First-principles data

At the MACE-MPA-0 (machine-learned potential) level, rutile tin dioxide in P42/mnm, No. 136 (+1.2% shear strain between [001] and [100]) (remark: without LO-TO splitting) shows a top zone-centre optical mode of 706 cm-1. Experimentally, unstrained SnO2 (rutile, P42/mnm) has a highest zone-centre phonon of 782 cm⁻¹ (single crystal, B2g, Raman active).

At the MACE-MPA-0 (machine-learned potential) level, LiSi2 in P-3m1 (remark: without LO-TO splitting) shows a top zone-centre optical mode of 427 cm-1.